Computed values

Crystal, Symmetry, Functional, Result
CaGe2O5, Pbam, GW (G0W0@r2SCAN), calculated band-gap energy 5.72 eV
C8H7EuO9S, P-1, r2SCAN+rVV10, mean Eu Bader volume 14.4 Å^3; mean H Bader volume 4.0 Å^3; mean C Bader volume 9.3 Å^3; mean O Bader volume 15.9 Å^3; mean S Bader volume 5.0 Å^3
ZnPt4Y2Ge3, P-4m2, r²SCAN, worst-axis ρ0λ 28.9 ×10⁻¹⁶ Ω m²
Ta4ZnSi, P4/mcc, r²SCAN, DOS at EF with SOC 0.62 per eV per atom; spin-orbit-corrected cohesive energy E_coh 6.38 eV per atom
In2ZnCsBr5, I4/mcm, r2SCAN+rVV10, formation energy -1.15 eV per atom
Tl3CrNp2S6, C2/m, r²SCAN, formation energy -1.25 eV per atom
MgPdGa6, C2/m, r²SCAN, volume-normalised absorption cross-section of a small spherical particle in water over 400–700 nm 7.4 μm²/μm³; volume-normalised absorption cross-section of a small spherical particle in water over 700–1350 nm 2.1 μm²/μm³
Ga4Ir3RhY2, P-4m2, r²SCAN, number of 4d electrons per yttrium atom in filled states 1.8; DOS-weighted average of E − EF over occupied Y 4d states -2.90 eV; number of 4d electrons per rhodium atom in filled states 8.4; DOS-weighted average of E − EF over occupied Rh 4d states -2.52 eV; number of 5d electrons per iridium atom in filled states 8.1; DOS-weighted average of E − EF over occupied Ir 5d states -2.71 eV